First-principles data

amorphous Ga-Zn oxide (Ga:Zn = 5:1), O atom (bonded to 4 Ga at 1.88 to 2.21 Å), defect-free, quenched sample 5; DFT-r2SCAN (remark: such values missed their lab check; a learned potential made the glass); ¹⁷O QCC (C_Q) 2.84 MHz; quadrupole asymmetry parameter η 0.78
amorphous In-Ga-Zn-O (In:Ga:Zn = 2:3:1), O atom (bonded to 1 In and 2 Ga; 2.81 Å from the defect) at an O vacancy holding two H (charge +2; as one H on metal and a hydroxyl; the missing O was bonded to 2 In and 1 Ga; nearest metals Ga at 1.8 Å, In at 2.1 Å, In at 2.5 Å, Ga at 2.9 Å and Zn at 3.1 Å); HSE06 on r²SCAN geometries (remark: such values missed their lab check; a learned potential made the glass); ¹⁷O QCC (C_Q) 5.95 MHz